DFT results

DFT (r2SCAN) predicts that CoP2 [P2_1/c, no. 14] (at 600 K) has a phonon thermal conductivity in the a direction inside one 100 nm grain of 16 W m-1 K-1, a κL ∥ b (within one 100 nm grain) of 20 W m-1 K-1 and a κL along c in a single 100 nm grain of 18 W m-1 K-1.
r2SCAN+rVV10 predicts that CaInBr3 [Cmcm, no. 63] has a max. phonon frequency of 248 cm^-1, a highest zone-center longitudinal optical phonon frequency of 248 cm^-1, an average phonon frequency of 97 cm^-1, a Debye temperature from the first moment of the phonon density of states of 185 K, a width of the largest phonon bandgap of 24 cm^-1 and a ZPE of 18.0 meV per atom.
DFT (r2SCAN) gives Cs4PaO2(CO3)3 [C2/c, no. 15] a vibrational contribution to the free energy at 50 K of 77 meV per atom, a vibrational contribution to the free energy at 100 K of 72 meV per atom, a vibrational contribution to the free energy at 200 K of 54 meV per atom, a vibrational contribution to the free energy at 298 K of 27 meV per atom, a vibrational contribution to the free energy at 600 K of -87 meV per atom and a vibrational contribution to the free energy at 1000 K of -291 meV per atom.
r2SCAN and PBEsol predicts that Gd3SbO3 [C2/m, no. 12] has a band center of the strongest IR absorption of 336 cm^-1, an intensity of the strongest IR band of 1946 km/mol, a total intensity of the IR-active modes of 7442 km/mol and a wavenumber of the highest-lying longitudinal polar phonon of 542 cm^-1.
r2SCAN+U+rVV10 predicts that Cs2CuMnCl6 [P4/nmm, no. 129] (at 300 K) has a phonon thermal conductivity in the a direction inside one 100 nm grain of 0.87 W m-1 K-1, a κL ∥ b (within one 100 nm grain) of 0.87 W m-1 K-1 and a κL along c in a single 100 nm grain of 0.49 W m-1 K-1.
DFT (r2SCAN) gives CaRu2As2 [I4/mmm, no. 139] a per-axis rms displacement of Ca atoms from equilibrium at 0 K of 0.055 Å, a per-axis rms displacement of Ru atoms from equilibrium at 0 K of 0.034 Å and a per-axis rms displacement of As atoms from equilibrium at 0 K of 0.037 Å.
HSE06+SOC predicts that negative charge carriers (e⁻) in rhombohedral KNbO3 [R3m, no. 160] has a thermopower S with 1e+18 carriers/cm³ at 900 K of -764 μV/K, a thermopower S with 1e+19 carriers/cm³ at 900 K of -565 μV/K, a thermopower S with 1e+20 carriers/cm³ at 900 K of -369 μV/K and a thermopower S with 1e+21 carriers/cm³ at 900 K of -185 μV/K.
r2SCAN+U and HSE06 gives Be3Mn4Ge3O12Se [P-43n, no. 218] (remark: signs depend on the cell's orientation) a d14 of 2.6 pC/N.